First-principles data

Task: estimate the DFT-HSE06 result for O$_6$Pb$_3$Sn in R3, No. 146.
Answer: calculated E$_g$ 1.62 eV

Task: estimate the DFT-HSE06 result for Na18PtV5Cl36 in P2.
Answer: calculated E$_g$ 1.69 eV

Q: What does DFT-r2SCAN give for As$_2$IrLaNi in P4/nmm, No. 129?
A: The calculated E$_g$ is 0.00 eV.

Q: What does DFT-HSE06 give for Br$_2$Se$_2$Sr$_3$ in R-3m, No. 166?
A: The calculated E$_g$ is 3.83 eV.